First-principles data

r2SCAN run on LaTa2Fe3 (space group P4/mmm), (110) surface, 10.7 Å film (remark: doubtful: the cells may be in different spin or electronic states, so their differences needn't come from the stated change) finished: surface energy = 1.31 J/m2
HSE06 run on CaPtSiGe2 (space group I4mm), (100) surface, 8.7 Å film (remark: doubtful: it includes the strain energy of another functional's geometry) finished: surface energy = 0.82 J/m2